{"formula": "RhCo", "sg": "P3m1, trigonal", "case": "Ni_Co center (site 6 of 7), 4.76% Ni doping", "xc": "r2SCAN", "density of states within about 0.4 eV of the Fermi level [states/eV per atom]": 1.032, "spin polarisation near the Fermi level [%]": -25.85, "net spin moment of the cell [μB]": 47.87, "largest spin moment on one atom [μB]": 2.163}
{"formula": "Fe2Al3Si", "sg": "Fd-3m, cubic", "case": "Ge_Si center, substituted fraction x = 1/4", "xc": "HSE06", "density of states within about 0.4 eV of the Fermi level [states/eV per atom]": 0.307}
{"formula": "Sn6AsTe3S2", "sg": "C2/m, monoclinic", "xc": "HSE06", "density of states within about 0.4 eV of the Fermi level [states/eV per atom]": 0.266}
{"formula": "6H-BaFeO3", "sg": "P6_3/mmc, hexagonal", "case": "Co_Fe center (site 2 of 2), substituted fraction x = 1/6", "xc": "optPBE-vdW", "density of states within about 0.4 eV of the Fermi level [states/eV per atom]": 0.313, "spin polarisation near the Fermi level [%]": -41.57, "net spin moment of the cell [μB]": 18.98, "largest spin moment on one atom [μB]": 3.537}
{"formula": "Y3NiSn5", "sg": "P31m, trigonal", "case": "Al_Sn center (9-fold site), substituted fraction x = 1/15", "xc": "r2SCAN", "density of states within about 0.4 eV of the Fermi level [states/eV per atom]": 0.553}
{"formula": "MgAgSb", "sg": "I-4c2", "case": "Ge substituting for Sb, 1 in 8", "xc": "LDA", "density of states within about 0.4 eV of the Fermi level [states/eV per atom]": 0.205}
{"formula": "Ta2GaC MAX phase", "sg": "P6_3/mmc, hexagonal", "case": "Pb_Ga center, substituted fraction x = 1/8", "xc": "PBEsol", "density of states within about 0.4 eV of the Fermi level [states/eV per atom]": 0.374}
{"formula": "CoTeS2", "sg": "R-3m, rhombohedral", "xc": "r2SCAN", "density of states within about 0.4 eV of the Fermi level [states/eV per atom]": 0.413}
{"formula": "Cr3Si-type Mo3Si", "case": "Sr_Mo center, substituted fraction x = 1/24", "xc": "SOGGA", "density of states within about 0.4 eV of the Fermi level [states/eV per atom]": 0.500}
{"formula": "Pt6CuSb", "sg": "Fm-3m, cubic", "case": "Bi_Sb center, substituted fraction x = 1/4", "xc": "r2SCAN", "density of states within about 0.4 eV of the Fermi level [states/eV per atom]": 0.695}
{"formula": "Fe2TlS2", "sg": "I4/mmm", "case": "Co substituting for Fe, 1 in 10", "xc": "MS0", "density of states within about 0.4 eV of the Fermi level [states/eV per atom]": 0.518}
{"formula": "Mg6PtIn2", "sg": "P31m", "case": "Ag substituting for In, 1 in 12", "xc": "PBEsol", "density of states within about 0.4 eV of the Fermi level [states/eV per atom]": 0.353}